Calculated properties

Q: What does RPBE give for LiCoF4 (P21/c) (remark: not the ground state)?
A: The magnetization M is 0.7 Bohr magnetons per atom.

Task: estimate the DFT-PBEsol result for MoTiS4 (P-4m2).
Answer: magnetization M 0.3 Bohr magnetons per atom

Task: estimate the DFT-PBEsol result for CoPd (Cmmm) (+2% [001] uniaxial strain).
Answer: magnetization M 1.1 Bohr magnetons per atom
In the lab, unstrained CoPd (phase not stated) shows a saturation moment per atom of 1.16 μB.

Q: What does DFT-PBE give for Na4Fe3ZnAs4 (Pmm2)?
A: The magnetization M is 0.7 Bohr magnetons per atom.

Q: What does DFT-PBE give for TiCo2Pd (P4mm) (on the lattice of MnCo2Pd)?
A: The magnetization M is 0.8 Bohr magnetons per atom.

Task: estimate the PBE+U result for Gd2PtAl12 (P4/nbm).
Answer: magnetization M 0.0 Bohr magnetons per atom

Q: What does MS2 give for SnReS2Se2 (P3m1)?
A: The magnetization M is 0.2 Bohr magnetons per atom.

Q: What does DFT (LDA) give for Hf2TiMoSi2 (P21/m) (under biaxial strain of +2.4% in the (010) plane)?
A: The magnetization M is 0.0 Bohr magnetons per atom.